With TM, we obtain for In3TeSeS (P3m1) (remark: doubtful) a D(E) averaged from about 0.2 eV below to about 0.2 eV above E$_F$ of 0.435 states/eV per atom.